formula, symmetry, theory, ΔHf [eV atom⁻¹]
cubic Co3NiSi8 (cobalt nickel silicide), Pm-3m, r²SCAN, -0.42